crystal, system, functional, remark, number of singly occupied orbitals in the 0 charge state, number of singly occupied orbitals in the -1 charge state, number of singly occupied orbitals in the -2 charge state
germanium-I, substitutional Ni dopant (Ni_Ge), r2SCAN with HSE06 band edges, further charges may be stable, 0.00, 1, 0.00